DFT results

r2SCAN+rVV10 on rev-vdW-DF2 geometries predicts that an ordered monolayer of the thiol C6H5F9S (R-SH → RS* + ½ H2, R = 1H,1H,2H,2H-perfluorohexyl) on bare Pt(111) surface (remark: this kind of calculation missed its lab check) has a packing density with the lowest energy per molecule (out of 2.5, 3 and 3.75) of 2.50 molecules/nm².